First-principles data

Task: estimate the r2SCAN+rVV10 result for Al4SrTe7 (Pmn2_1, #31).
Answer: bulk elastic modulus 18 GPa

Q: What does r2SCAN give for GaPt2BaGe (P4/nmm, #129)?
A: The reflectivity for light of wavelength 450 nm is 42 %, the reflectivity for light of wavelength 550 nm is 56 %, the reflectivity for light of wavelength 633 nm is 54 % and the reflectivity for light of wavelength 650 nm is 55 %.

Task: estimate the r2SCAN+rVV10 result for Y8GeSi3Te4 (R-3m, #166).
Answer: ρ × λ (worst axis) 104 ×10⁻¹⁶ Ω m²

Task: estimate the r2SCAN result for RbCeO5As (C2/c, #15).
Answer: r2SCAN band gap without spin-orbit coupling 2.27 eV